[r2SCAN] Ag3In3Bi2 (space group Pm, no. 6): atomic volume = 24.8 A^3/atom